Ge substituting for Al in MgScAlO4 (R3m) (under +0.5% of biaxial strain in the (0001) plane (on the ordered crystal's own axes), 1 in 4) was studied in PBEsol (remark: doubtful), where its net magnetic moment of the simulation cell (spin only) equals 0.122 Bohr magnetons and its maximum atom-resolved spin moment equals 0.087 Bohr magnetons.